Calculated properties

Task: estimate the r²SCAN+rVV10 result for lutetium and tantalum co-doped o-Hf₀.₅Zr₀.₅O₂ (Pbcn), dopant contents 12.5% Lu and 12.5% Ta of cation sites (no applied stress, one SQS realization with cell contents Hf₁₂Zr₁₂Lu₄Ta₄O₆₄).
Answer: effective coordination number of Lu 5.8, mean bond length of Lu 2.185 Å, effective coordination number of Hf 5.8, mean bond length of Hf 2.081 Å, effective coordination number of Zr 5.7 and mean bond length of Zr 2.093 Å